CuIn<sub>2</sub>Pd<sub>3</sub> [P-3m1], wavelength: 633, thickness: 10; PBEsol, from the optical spectrum; free-carrier plasma frequency ω<sub>p</sub> 7.29 eV
MoRe<sub>2</sub>Ti [Fm-3m]; r²SCAN, from the optical spectrum; free-carrier plasma frequency ω<sub>p</sub> 3.93 eV